Calculated properties

When an O atom (bonded to 1 In and 2 Ga; 3.89 Å from the defect) at interstitial H (charge +1; as a hydroxyl; nearest metals Ga at 2.4 Å, In at 2.5 Å, Ga at 2.7 Å, Ga at 2.8 Å and In at 3.2 Å) in amorphous In-Ga-Zn oxide (In:Ga:Zn = 2:2:1) is calculated with HSE06 on r²SCAN geometries (remark: such values missed their lab check; a learned potential made the glass), the quadrupole coupling C_Q of ¹⁷O is 4.78 MHz.